Simulation summary

With DFT-r2SCAN, we obtain for Nb6Mn6GeSi5 (P-62m) a V/N of 14.6 Å³ per atom.

With DFT-r2SCAN, we obtain for CoGa2 intermetallic (P4/mmm) a V/N of 14.6 Å³ per atom.

Calculations on the yttrium iron tantalum oxide Y4FeTaO10 (Pmc21) with r2SCAN+U yield a V/N of 13.2 Å³ per atom.

Calculations on Fe2O(SO4)2·8H2O (P-1) with r2SCAN+U yield a V/N of 10.7 Å³ per atom.

Calculations on FeIr intermetallic (P4/mmm) (spin-paired calculation) with DFT-r2SCAN yield a V/N of 12.2 Å³ per atom.

Calculations on the cobalt titanium sulfide Co2TiS4 (P-3m1) with DFT-r2SCAN yield a V/N of 18.5 Å³ per atom.

With DFT-HSE06, we obtain for Cu2ZnMn(AsO4)2 (C2/m) a V/N of 11.5 Å³ per atom.

Calculations on beta-Mn-type Mo3Re2C with DFT-r2SCAN yield a V/N of 13.7 Å³ per atom.

Calculations on Li5AsO (Pnma) with r2SCAN+rVV10 yield a V/N of 12.1 Å³ per atom.

With DFT-r2SCAN, we obtain for gallium(I) oxide (P21/c) a V/N of 15.9 Å³ per atom.

With DFT-r2SCAN, we obtain for CaMo4Au2 intermetallic (R-3m) a V/N of 18.7 Å³ per atom.

With DFT-r2SCAN, we obtain for SrCu3SbO5 (P21) a V/N of 13.9 Å³ per atom.

With r2SCAN+rVV10, we obtain for SnBi intermetallic (P-3m1) a V/N of 36.1 Å³ per atom.

Calculations on Co3Cd3In4 intermetallic (R-3m) with DFT-r2SCAN yield a V/N of 20.4 Å³ per atom.

With DFT-r2SCAN, we obtain for Fe12BP5 (P-62m) a V/N of 10.7 Å³ per atom.

Calculations on Ni6Pd8In (P-3) with DFT-r2SCAN yield a V/N of 13.6 Å³ per atom.

Calculations on Cr3GeC (Cmcm) with DFT-r2SCAN yield a V/N of 11.8 Å³ per atom.

With r2SCAN+rVV10, we obtain for the platinum phosphide Pt3P4 (P21/c) a V/N of 16.8 Å³ per atom.

Calculations on ZrVFe4 intermetallic (F-43m) with DFT-r2SCAN yield a V/N of 13.8 Å³ per atom.

With DFT-r2SCAN, we obtain for the cobalt nickel boride Co2Ni4B (C2/m) a V/N of 9.8 Å³ per atom.

Calculations on Cu2RuS3 (I4/mmm) with r2SCAN+rVV10 yield a V/N of 14.6 Å³ per atom.

With DFT-r2SCAN, we obtain for the potassium osmium oxide KOsO3 (R-3) a V/N of 14.8 Å³ per atom.

With DFT-r2SCAN, we obtain for the aluminum iridium oxide Al2IrO5 (Pnna) a V/N of 9.5 Å³ per atom.

With r2SCAN+rVV10, we obtain for the lanthanum gold antimonide LaAu2Sb2 (P4/nmm) a V/N of 25.1 Å³ per atom.